We ran PBEsol on Mn at the grain boundary of a Σ3 (112)[1-10] symmetric tilt bicrystal of fcc Rh (solute coverage of 1.41 nm⁻²) (remark: the same calculation in r2SCAN missed its lab check; the solute's site lies off the boundary plane) and found that its E_seg at the most stable site (reference: most stable site in bulk Rh, negative = bound) is -0.02 eV.